DFT results

1. Al₃Cu₄ in R3̄m, (112̄0)-oriented surface, 4.0 Å thin film: r2SCAN vacuum work function 4.42 eV
2. Mo in Im-3m, (111) surface, 6.3 Å film: PBEsol vacuum work function 4.00 eV [measured: work function 4.55 eV (bcc, single crystal, (111) face)]
3. frohbergite (FeTe₂), (0 1 0)-oriented surface, 18.5 Å thin film: r2SCAN (remark: doubtful) vacuum work function 4.85 eV
4. MoN₂Ti in P3̄m1, (101̄0)-oriented surface, 7.4 Å thin film: PBE vacuum work function 4.23 eV
5. Al₂SeTe, Pb on the Al site (PbAl) (next to 1 Al and 3 Te) in a sheet, substituted fraction x = 1/18: revPBE+D3 (remark: doubtful) vacuum work function 3.79 eV
6. NiSi₂ in Fm3̄m, (1 1 0)-oriented surface, 9.5 Å thin film: PBE vacuum work function 4.77 eV [measured: NiSi2 (Fm-3m): work function 5.03 eV]
7. GeSiTi in F222, (1 1 0)-oriented surface, 8.5 Å thin film: PBE vacuum work function 4.01 eV
8. AgTi₂, (001) film, approximately 12 Å thick, with Hf on the outermost Ti sites: PBE vacuum work function 4.19 eV
9. Mo₆W in C2/m, (1 1 0)-oriented surface, 8.6 Å thin film: PBEsol vacuum work function 4.43 eV
10. PtPdAuIn in Pmm2, (110) surface, 4.8 Å film: PBE vacuum work function 4.80 eV
11. pyrite IrO₂, (1 1 0)-oriented surface, 3.4 Å thin film: PBE vacuum work function 4.88 eV
12. Cu₂NbTi in P2/m, (1 0 0)-oriented surface, 9.6 Å thin film: PBE vacuum work function 3.79 eV
13. O'3-NaNiO₂ in C2/m, (1 0 0)-oriented surface, 7.5 Å thin film: PBEsol vacuum work function 5.72 eV
14. HfTiN in Cmmm, (100) surface, 13.9 Å film: PBEsol vacuum work function 3.64 eV
15. MnFeNi in P3m1, (11-20) surface, 6.1 Å film: PBE (remark: doubtful) vacuum work function 4.45 eV
16. GeHf₂, (101) film, approximately 8 Å thick, with Li on the outermost Hf sites: PBE vacuum work function 3.80 eV
17. B₂NiTa, (001) film, approximately 8 Å thick, with Fe on the outermost Ni sites: PBEsol vacuum work function 4.81 eV
18. WMoTe4, sheet: r2SCAN vacuum work function 4.51 eV
19. chalcopyrite As₂GeZn, (1 1 0)-oriented surface, 5.9 Å thin film: PBE vacuum work function 4.97 eV
20. CdI2-type Br₂Fe, sheet, N = 4 layers: RPBE vacuum work function 5.00 eV
21. HfNiSi₂ in Pmn2₁, (1 0 0)-oriented surface, 5.7 Å thin film: PBEsol vacuum work function 4.31 eV
22. tr3-CaSi₂, (112̄0)-oriented surface, 9.5 Å thin film: vdW-DF vacuum work function 3.55 eV
23. Co, (111) film, approximately 8 Å thick, with Ag on the outermost Co sites: PBEsol (remark: doubtful) vacuum work function 4.97 eV
24. Ge₂Ti, (010) film, approximately 11 Å thick, with Al on the outermost Ge sites: PBEsol vacuum work function 4.47 eV
25. NiAs-type ILa, (112̄0)-oriented surface, 6.0 Å thin film: PBEsol vacuum work function 2.28 eV
26. NiPt in R3̄m, (112̄0)-oriented surface, 5.4 Å thin film: PBEsol vacuum work function 5.11 eV
27. C11b NbSi₂ in I4/mmm, (0 0 1)-oriented surface, 12.2 Å thin film: LDA vacuum work function 4.37 eV [measured: NbSi2 (P6222): work function 4.18 eV (298 K)]
28. Sb₄Se₃Te₃ in C2/m, (0 1 0)-oriented surface, 6.2 Å thin film: revPBE vacuum work function 4.79 eV
29. GeBi2Te4 in R3m, sheet, 2 layers: LDA (remark: doubtful) vacuum work function 5.55 eV
30. HfSe₄Sn, In on the Sn site (InSn) in a sheet, with 16.7% indium: PBEsol vacuum work function 5.91 eV
31. HfSeTe, Sb on the Se site (SbSe) in a sheet, with 8.33% antimony: PBEsol vacuum work function 4.95 eV
32. Cu₄OS₃, sheet: PBEsol vacuum work function 5.03 eV